Simulation summary

We ran PBE+D3(BJ) on BiScSTe₂ (R3m, No. 160) (remark: doubtful: the gap is so narrow that the bands may be inverted) and found that its average electron effective mass is 0.65 m_e.
When LiH₂N (P4₂/ncm, No. 138) is calculated with DFT-PBE, the average electron effective mass is 0.53 m_e.
When 4H-carborundum ((112̄0) in-plane biaxial strain of +2%, no out-of-plane cell relaxation) is calculated with DFT (LDA), the average electron effective mass is 0.36 m_e. As measured, unstrained SiC (4H, P63mc) has an electron mass of 0.36 m_e (conductivity).
When strontium titanium trioxide (P6₃/mmc, No. 194) (biaxial ε_∥ = +3.6%, (0001) plane) is calculated with DFT-PBE, the average electron effective mass is 0.68 m_e. In the lab, SrTiO3 (phase not stated) shows an electron mass of 4.9 m_e (5.3e+20 carriers per cm³, 4.2 K, density-of-states, all ellipsoids, n-type hydrogen-reduced, magnetic susceptibility).
When alpha-SnSe (Pnma) (+2.4% biaxial strain in the (100) plane) is calculated with GLLB-SC, the average electron effective mass is 0.21 m_e.
When Hf₂TiGeO₈ (P2, No. 3) is calculated with DFT-r2SCAN (remark: doubtful), the average electron effective mass is 1.27 m_e.
We ran AM05 on Pb2SSe (R3m) and found that its average electron effective mass is 0.51 m_e.
When CsInO₂ (P6₃/mmc, No. 194) is calculated with DFT (LDA), the average electron effective mass is 0.29 m_e.
When AlYO3 (P3m1) is calculated with DFT-PBE, the average electron effective mass is 0.39 m_e.
When Cs2Ge2Br3I3 (Cm) is calculated with DFT-PBEsol, the average electron effective mass is 0.11 m_e.
We ran r2SCAN+D3(BJ) on TiF₂Cl₂ (Cmmm, No. 65) (remark: doubtful) and found that its average electron effective mass is 1.49 m_e.
We ran DFT-PBE on Pb₂GaSbO₆ (P4/mmm, No. 123) and found that its average electron effective mass is 0.20 m_e.
When Y₃Al₂BN₆ (P3m1, No. 156) is calculated with DFT-r2SCAN, the average electron effective mass is 0.27 m_e.
We ran DFT-PBE on Cu2InGaO4 (Pmma) (+3% uniaxial strain along [001]) (remark: doubtful: the gap is so narrow that the bands may be inverted) and found that its average electron effective mass is 0.45 m_e.
When In5P4As (Cm) is calculated with WC (remark: doubtful: the gap is so narrow that the bands may be inverted), the average electron effective mass is 0.02 m_e.
We ran r2SCAN+rVV10 on GaS (P63mc) and found that its average electron effective mass is 0.48 m_e.